Simulation summary

compound  symmetry  system  method  remark  result
alpha-quartz silicon dioxide  P3221  C-on-Si substitution, charge +1, spin 1/2, about C1 symmetry, nucleus: O with 1 Si at 1.66 Å, with the most spin  hybrid DFT (HSE06)  -  ¹⁷O isotropic hyperfine coupling constant -39.0 MHz; ¹⁷O dipolar hyperfine coupling T (A∥ = a_iso + 2T) -135 MHz; CQ(¹⁷O) -15.9 MHz; asymmetry parameter of the electric-field-gradient (EFG) tensor 0.47; integrated spin magnetization in the atom's Voronoi volume 0.931 electrons; integrated s spin density inside the atomic PAW sphere 0.012 electrons
monoclinic ZrO2  P21/c  Cu on Zr's site, charge 0, spin 1/2, about C1 symmetry, nucleus: O with 3 Zr at 2.07 to 2.18 Å, 2.67 Å from the atom with the most spin  r2SCAN on HSE06 geometries  in a test radical the isotropic part was over 25% off the all-electron value  ¹⁷O isotropic hyperfine coupling constant -7.00 MHz; ¹⁷O dipolar hyperfine coupling T (A∥ = a_iso + 2T) -6.24 MHz
sapphire (aluminum oxide)  -  C-on-O substitution, charge +1, spin 1/2, about C1 symmetry, nucleus: O with 1 C at 1.56 Å and 3 Al at 1.86 to 2.06 Å, 1.56 Å from the atom with the most spin  PBEsol on HSE06 geometries  this charge is never the stable one  ¹⁷O isotropic hyperfine coupling constant -0.38 MHz; ¹⁷O dipolar hyperfine coupling T (A∥ = a_iso + 2T) -6.51 MHz; CQ(¹⁷O) -8.13 MHz; integrated spin magnetization in the atom's Voronoi volume 0.029 electrons
InGaZnO4 (IGZO)  P2/m  complex of an Al-on-Ga substitution and a native O interstitial, Ga and Zn ordered in rows, charge +1, spin 1/2, about Cs symmetry, nucleus: O with 1 Zn at 2.00 Å and 3 In at 2.15 to 2.18 Å, 3.77 Å from the atom with the most spin, mean of 2 alike  PBEsol on HSE06 geometries  -  ¹⁷O isotropic hyperfine coupling constant -3.75 MHz; ¹⁷O dipolar hyperfine coupling T (A∥ = a_iso + 2T) -7.87 MHz; CQ(¹⁷O) 0.67 MHz; integrated spin magnetization in the atom's Voronoi volume 0.049 electrons
beta-Ga2O3  C2/m  Mg on Ga's site, charge 0, spin 1/2, on the Ga site with 6 O at a mean 2.00 Å, about C1 symmetry, nucleus: O with 3 Ga at 1.84 to 1.96 Å, 3.05 Å from the atom with the most spin  r2SCAN on HSE06 geometries  in a test radical the isotropic part was over 25% off the all-electron value  ¹⁷O isotropic hyperfine coupling constant -6.27 MHz; ¹⁷O dipolar hyperfine coupling T (A∥ = a_iso + 2T) -6.38 MHz
baddeleyite-type hafnia  -  complex of a N interstitial and a N interstitial, charge +1, spin 1/2, about C1 symmetry, nucleus: O with 1 N at 1.38 Å and 3 Hf at 2.12 to 2.52 Å, 1.38 Å from the atom with the most spin  r2SCAN on HSE06 geometries  this charge is never the stable one; in a test radical the isotropic part was over 25% off the all-electron value  ¹⁷O isotropic hyperfine coupling constant -18.9 MHz; ¹⁷O dipolar hyperfine coupling T (A∥ = a_iso + 2T) -22.0 MHz
rutile TiO2  P42/mnm  Al on Ti's site, charge +1, spin 1, about Cs symmetry, nucleus: O with 2 Ti at 1.87 to 2.06 Å and 1 Al at 1.92 Å, 2.66 Å from the atom with the most spin  hybrid DFT (HSE06)  -  ¹⁷O isotropic hyperfine coupling constant -6.62 MHz; ¹⁷O dipolar hyperfine coupling T (A∥ = a_iso + 2T) 2.66 MHz; CQ(¹⁷O) -2.10 MHz; asymmetry parameter of the electric-field-gradient (EFG) tensor 0.69; integrated spin magnetization in the atom's Voronoi volume 0.057 electrons; integrated s spin density inside the atomic PAW sphere 0.002 electrons
zircon-type hafnium orthosilicate  -  vacant Hf site, charge +2, spin 1, about C2 symmetry, nucleus: O with 1 Si at 1.60 Å and 2 Hf at 2.14 to 2.29 Å, 2.78 Å from the atom with the most spin, mean of 2 alike  PBEsol on HSE06 geometries  the state is in doubt  ¹⁷O isotropic hyperfine coupling constant -0.58 MHz; ¹⁷O dipolar hyperfine coupling T (A∥ = a_iso + 2T) -3.82 MHz; CQ(¹⁷O) -2.22 MHz; integrated spin magnetization in the atom's Voronoi volume 0.046 electrons
bixbyite indium(III) oxide  -  vacant In site, charge -2, spin 1/2, on the In site with 6 O at a mean 2.19 Å, about C1 symmetry, nucleus: O with 3 In at 2.20 to 2.28 Å, with the most spin  PBEsol on HSE06 geometries  this charge is never the stable one  ¹⁷O isotropic hyperfine coupling constant -24.1 MHz; ¹⁷O dipolar hyperfine coupling T (A∥ = a_iso + 2T) -80.8 MHz; CQ(¹⁷O) -7.34 MHz; integrated spin magnetization in the atom's Voronoi volume 0.562 electrons
wurtzite zinc(II) oxide  -  complex of a Cu-on-Zn substitution and a vacant O site, charge +2, spin 1/2, about Cs symmetry, nucleus: O with 4 Zn at 1.97 to 1.98 Å, 5.07 Å from the atom with the most spin  r2SCAN on HSE06 geometries  in a test radical the isotropic part was over 25% off the all-electron value  ¹⁷O isotropic hyperfine coupling constant -2.30 MHz; ¹⁷O dipolar hyperfine coupling T (A∥ = a_iso + 2T) -1.43 MHz
MgO  Fm-3m  C on O's site, charge +1, spin 3/2, about Oh symmetry, nucleus: O with 6 Mg at 2.10 to 2.13 Å, 2.96 Å from the atom with the most spin, mean of 12 alike  DD-PBE0 on HSE06 geometries  -  ¹⁷O isotropic hyperfine coupling constant -4.06 MHz; ¹⁷O dipolar hyperfine coupling T (A∥ = a_iso + 2T) -2.44 MHz; CQ(¹⁷O) 0.50 MHz; integrated spin magnetization in the atom's Voronoi volume 0.038 electrons
ordered Hf0.5Zr0.5O2  Pc  La-on-Hf substitution, polar orthorhombic phase, Hf and Zr in alternate (001) planes, charge +2, spin 3/2, about C1 symmetry, nucleus: O with 2 Zr at 2.09 to 2.34 Å, 1 Hf at 2.20 Å and 1 O at 2.25 Å, 2.78 Å from the atom with the most spin  PBEsol on HSE06 geometries  a lower, rearranged state exists; the defect's images may have set the spin's place  ¹⁷O isotropic hyperfine coupling constant -10.2 MHz; ¹⁷O dipolar hyperfine coupling T (A∥ = a_iso + 2T) -22.5 MHz; CQ(¹⁷O) -6.63 MHz; integrated spin magnetization in the atom's Voronoi volume 0.441 electrons